Computed values

Calculations on TiWNi2Si2 (P21/m) with SevenNet-0 (machine-learned potential) yield an atomic volume of 13.1 Å³/atom.
With HSE, we obtain for Na_K in SnZnKCs (#38) (1/8 substitution) a calculated largest energy gap near the Fermi level of 0.721 eV and a calculated HOMO-LUMO energy gap ΔE_HL of 0.721 eV.
Calculations on Pt2Ni3GeSi3 (Amm2) with LAK yield an average DOS within approximately ±0.4 eV of the Fermi level of 0.370 states/eV per atom.
With GGA-PBEsol, we obtain for Ni8Mo (#139) a lowest q = 0 optical phonon frequency ν_opt (minus sign if imaginary) of 169.7 1/cm.
With r2SCAN+rVV10, we obtain for BiGaO3 (Pmc21) a hole conductivity effective mass (directional harmonic mean) of 1.026 m₀.
Calculations on Cu6Pd5Fe (#71) with MACE-MPA-0 (machine-learned potential) yield an atomic volume of 13.6 Å³/atom.
Calculations on the (100) surface plane of GdRbTe4 (#125) (13.5 Å thick) with TASK yield a magnetization M of 1.17 μ_B/atom.
With LAK, we obtain for Sn5Ca3 (#63) a calculated band gap of 0.00 eV.
With HSE, we obtain for V_Y⁰ (site 2 of 3) in RuY6I10 (#2) (34 atoms per supercell) a calculated largest energy gap near the Fermi level of 0.810 eV, a calculated HOMO-LUMO energy gap ΔE_HL of 0.651 eV, a net μ_spin per cell of 3 μ_B and a largest atomic spin magnetic moment of 0.251 μ_B.
With HSE, we obtain for AlRbS2 (#15) a calculated band gap of 4.38 eV.
Calculations on Ca_Ir in Ir3Mo (#194) (1/18 substitution) with r²SCAN yield an average DOS within approximately ±0.4 eV of the Fermi level of 0.663 states/eV per atom.
With GGA-PBEsol, we obtain for the (110) surface plane of TaN (#109) (13.3 Å thick) a surface energy σ of 3.31 J/m^2.
With PET-OMat-S (machine-learned potential), we obtain for the (010) surface plane of Co2IrCr (#63) (8.8 Å thick) a surface energy σ of 2.84 J/m^2.
With optB88-vdW, we obtain for the (100) surface of Sc5Sb4S (I4/mmm) (8.1 Å film) (remark: doubtful: it includes the strain energy of another functional's geometry) a surface energy σ of 1.08 J/m^2.
With HSE, we obtain for V_Si⁰ in ZnNb4Si (#124) (24-atom cell, chemical potentials of the pure elements) (remark: doubtful: it includes the strain energy of another functional's geometry) a formation energy of 3.98 eV.
Calculations on a two-dimensional (2D) nanosheet of BiSb3Te6 (#6) (2 layers thick) with LDA (remark: doubtful) yield a cleavage energy of 0.19 J/m^2.
With GGA-PBEsol, we obtain for CoPS (#29) an atomic volume of 12.7 Å³/atom.
Calculations on W_Ti in Al2Ni4TiSc (#123) (1/4 substitution) with r²SCAN yield a lattice constant a of 4.190 Å, a c-axis lattice parameter of 5.954 Å, an average bond length at the dopant site (8 nearest neighbors) of 2.494 Å and a ΔV_atom/V_atom of 0.260 %.
With r2SCAN+rVV10, we obtain for a two-dimensional (2D) nanosheet of GeSiS3 (#14) (1 layer thick) an avg. NN distance r_NN of 2.179 Å, a thickness between the outermost atoms of 6.835 Å, a lattice constant a of 6.564 Å and a lattice parameter b of 10.58 Å.
With LDA, we obtain for a two-dimensional (2D) nanosheet of PbGe2Br6 (#12) (1 layer thick) an electron effective mass m* of 0.29 m₀.
With rev-vdW-DF2, we obtain for H_i⁰ in Y2O2Te (#139) (25-atom cell, chemical potentials of the pure elements) (remark: doubtful: it includes the strain energy of another functional's geometry) a formation energy of 1.11 eV.
With HSE, we obtain for the (100) surface plane of VCs3O2S2 (#44) (16.3 Å thick) an ionisation energy of 4.61 eV.
With GGA-PBEsol, we obtain for Pt substituting for Pd in Pd3Te8 (R-3) (1 in 9) a substitution energy E_sub of -0.01 eV.
Calculations on the (100) surface of CrCo3 (I4/mmm) (3.5 Å film) with GGA-PBEsol yield an average DOS within approximately ±0.2 eV of the Fermi level of 1.853 states/eV per atom, a spin polarization around the Fermi energy of 10.95 % and a largest atomic spin magnetic moment of 3.150 μ_B.